Simulation summary

C20H24N4O8 in P-1 by r²SCAN+SOC → valence-band spin splitting 0.00 meV, spin-splitting parameter α of the valence band 0.00 eV Å, CB spin splitting 0.00 meV, conduction band spin splitting parameter α_c 0.00 eV Å
Al₅Ir₂Y in Immm by DFT (r2SCAN) → CIELAB lightness L* 81, a* 1, CIE 1976 b* coordinate 2, chroma (C*_ab) 2
CdP₄O₁₁ in P-1 by DFT (r2SCAN) → energy above the convex hull 0.0 meV atom⁻¹, energy of cohesion 5.03 eV per atom, ρ_calc 3.16 g/cm³
Mn₂MoV₃ in P4/mmm by DFT (r2SCAN) → molybdenum electric field gradient (V_zz) 5.69 ×10²¹ V/m², EFG asymmetry (Mo) 0.00, absolute value of eQV_zz/h at the molybdenum nucleus 3.02 MHz, max. NQR freq. (Mo) 0.907 MHz, manganese electric field gradient (V_zz) -1.64 ×10²¹ V/m², EFG asymmetry (Mn) 0.00
Sn₂S₃O₁₂ in R-3 by DFT (r2SCAN) → VB1–VB2 splitting 0.00 eV
TiSr₂K₄P₄ in Cc by r²SCAN+rVV10 shifted to the HSE06 gap → static refractive index n(0) 2.44, high-frequency dielectric constant 5.96, refractive index at 589 nm 2.89, Δn (long-wavelength limit) 0.041, birefringence value (Δn) at λ = 589 nm 0.046, optical absorption edge at 1 μm⁻¹ (direct transitions only) 2.28 eV
VCoMg₁₄O₁₆ in P4/mmm by r²SCAN+U → volume 9 Å³ per atom
OsCuYb₂O₆ in C2/m by r²SCAN+U → largest sphere-integrated spin magnetisation 1.25 Bohr magnetons
CaRu3B2 in P6/mmm by DFT (r2SCAN) → Drude plasma frequency 4.60 eV, √⟨v_F²⟩ 4.14 ×10⁵ m/s, figure of merit ρ_0λ 11.1 ×10⁻¹⁶ Ω m², min. plasma freq. 3.71 eV, highest plasma frequency ω_p in any direction 5.98 eV, product of resistivity and electron mean free path along the most favourable axis 6.84 ×10⁻¹⁶ Ω m²
Co₂Sc₃Si₄ in C2/m by DFT (r2SCAN) → single-crystal elastic constant C44 88.1 GPa, single-crystal elastic constant C55 61.1 GPa, single-crystal elastic constant C66 112 GPa, single-crystal elastic constant C15 2.6 GPa, single-crystal elastic constant C25 6.5 GPa, single-crystal elastic constant C35 -32.5 GPa
Bi₂AuK₂Cs₃ in R-3m by r²SCAN+rVV10 → electron occupation of the 6s subshell per bismuth atom 1.8, VBM-referenced center of mass of the occupied Bi 6s partial DOS -9.61 eV, electron occupation of the 6p subshell per bismuth atom 4.6, VBM-referenced center of mass of the occupied Bi 6p partial DOS -0.78 eV
ZnRhMg in Imma by DFT (r2SCAN) → nearest-neighbour spacing d(Zn–Zn) 2.46 Å, minimum Rh–Zn interatomic distance 2.52 Å, minimum Mg–Rh interatomic distance 2.84 Å
NaLa2IrO6 in P21/c by r²SCAN shifted to the HSE06 gap → static refractive index n(0) 2.37, high-frequency dielectric constant 5.60, refractive index at 589 nm 2.56, Δn (long-wavelength limit) 0.201, birefringence value (Δn) at λ = 589 nm 0.743, optical absorption edge at 1 μm⁻¹ (direct transitions only) 1.69 eV
Ga₄Pt₃MgSr₂ in P-4m2 by DFT (r2SCAN) → ε_2 at 3 eV excluding the intraband (Drude) term 6.2, ε_2 at 5 eV excluding the intraband (Drude) term 5.1
CaBi2 in I41/amd by r²SCAN+rVV10 → ε_2 at 3 eV excluding the intraband (Drude) term 10, ε_2 at 5 eV excluding the intraband (Drude) term 5.4
Ta14WSn in Cmmm by DFT (r2SCAN) → Fermi-level density of states g(E_F) in the presence of SOC 1.10 per eV per atom
RhRbF₄ in I4/mcm by r²SCAN shifted to the HSE06 gap → optical absorption edge at 1 μm⁻¹ (direct transitions only) 3.55 eV, calculated optical absorption onset relative to E_g 0.79 eV, optical absorption edge at 10 μm⁻¹ (direct transitions only) 3.57 eV, α at 589 nm (direct transitions only) 0.00 per μm, ideal solar cell efficiency for a 0.5 μm thick absorber with direct absorption only 0.9 %
C13H15O4P in P21 by hybrid DFT (HSE06) → calculated minimum direct band gap 3.87 eV, calculated SOC-corrected band gap 3.83 eV
C5H6AgNO3 in P21/c by r²SCAN+rVV10 → bulk modulus B_0 18 GPa
CoLaC₂ in P4₁ by DFT (r2SCAN) → ⟨q_Bader⟩(La) 1.68 e, ⟨q_Bader⟩(Co) 0.15 e, ⟨q_Bader⟩(C) -0.91 e
Ca₂GeI₆ in P-31m by hybrid DFT (HSE06) → calculated bandgap 3.8 eV
SrPdS₂O₈ in R-3 by DFT (r2SCAN) → Curie–Weiss θ -6.0 K
Co₂Sr₃O₄Cl₂ in I4/mmm by r²SCAN+U → E(VB) − E(VB−1) in the spin channel of the valence-band maximum 0.04 eV
KBCF₆ in P2₁/c by DFT (r2SCAN) → effective hole mass along a direction 8° from the a axis 14 m0, hole effective mass at 8° from the normal to the ab plane 35 m0
TaNb4C5 in Immm by DFT (r2SCAN) → shear elastic modulus 217 GPa, elastic modulus 530 GPa, Poisson ratio 0.22, ρ_calc 9.06 g/cm³, bulk modulus 318 GPa, universal elastic anisotropy (A_U) 0.22
GaHo₄SbS₉ in Aea2 by hybrid DFT (HSE06) (remark: 4f levels left out) → calculated bandgap 3.1 eV
ZrSbSe in Immm by DFT (r2SCAN) → α_s (opaque sample) 52 %, luminous transmittance of a 10 nm thick film 29 %, width of the energy range where the principal components of Re ε differ in sign 0.39 eV, mean ε2 over 800–2500 nm (interband only, no Drude term) 15
TcK₂I₄Cl₂ in C2/m by hybrid DFT (HSE06) → calculated bandgap 1.9 eV
NiPaU2S5 in Cmc21 by DFT (r2SCAN) → E_form -1.7 eV per atom
Rh₂Co₃ in Immm by DFT (r2SCAN) → ρλ along the worst axis 10.3 ×10⁻¹⁶ Ω m², transport spin polarization 25 %
CrKF₄ in Cmcm by r²SCAN+U → volume 15 Å³ per atom
NpBa₃NaO₆ in R-3c by r²SCAN shifted to the HSE06 gap → static refractive index n(0) 1.89, high-frequency dielectric constant 3.59, refractive index at 589 nm 1.93, Δn (long-wavelength limit) 0.007, birefringence value (Δn) at λ = 589 nm 0.008, Abbe number 37